With PBEsol, we obtain for Pb4ZnS4Se in Cm a mean electron effective mass of 0.32 electron masses. Calculations on TiWSi4 in F222 with PBEsol yield a volume of 13.6 Å³ per atom. Calculations on HfTaW4 in F-43m with PBE yield a theoretical band gap of 0.00 eV. With r2SCAN, we obtain for BaSrTi2O6 in R3m (remark: doubtful: it includes the strain energy of another functional's geometry) a formation energy of -3.43 eV per atom.